Computed values

| Formula | Case | Method | Remark | Isotropic HFCC of ²⁹Si [MHz] | ²⁹Si anisotropic HFCC A_aniso (A∥ = A_iso + 2A_aniso) [MHz] |
|---|---|---|---|---|---|
| 4H-SiC | P-B pair (P_C–B_C), 4H polytype, charge +1, spin 1/2, on the quasi-cubic site of C and the quasi-cubic site of C, about C1 symmetry, nucleus: Si with 4 C at 1.88 to 1.90 Å, 4.76 Å from the atom with the most spin | DD-PBE0 on HSE06 geometries | the isotropic part lacks core polarization | -5.57 | -3.03 |